1. Ti3FeIr2 (space group #123), (101) facet, 8.4 Å film: BLYP vacuum work function 2.83 eV
2. La4Pd2Sn5 (space group C2/m), (110) surface, 4.3 Å film: PBEsol vacuum work function 3.61 eV
3. SrLa5Ag6 (space group #65), (010) facet, 8.0 Å film: r2SCAN+SOC vacuum work function 2.91 eV
4. Ni8InSn2 (space group #71), (001) facet, 16.4 Å film: LDA vacuum work function 4.93 eV
5. HfTiNiSi2 (space group I-4m2), (100) surface, 7.6 Å film: r2SCAN+rVV10 vacuum work function 4.12 eV
6. Pt4Ni3Ga (space group #139), (100) facet, 3.8 Å film: PBEsol vacuum work function 5.34 eV
7. MoCr (space group #221), (110) facet, 6.3 Å film: MS-PBEl vacuum work function 4.60 eV
8. ZrAuGa (space group #216), (110) facet, 4.4 Å film: r2SCAN vacuum work function 3.99 eV